First-principles data

## gas-phase H2 activation by MoI4 through oxidative addition to yield MoH2I4
ωB97X-D3(BJ) results
reaction entropy at 298 K and 1 bar: -111.5 J/(mol K)
zero-point contribution to the reaction enthalpy: 15.7 kJ/mol